Q: What does G0W0 from r2SCAN give for LiLa3SiS7 (No. 173) (against: water)?
A: The calculated band gap by G0W0 is 3.23 eV.

Q: What does r2SCAN+rVV10 give for NaNbTe2 (No. 160)?
A: The net moment is 0.00 μB per atom.